DFT results

According to r2SCAN+rVV10, Rb2Hg2PuTe4 (C2/m) has a Pu local moment of 5.24 μ_B.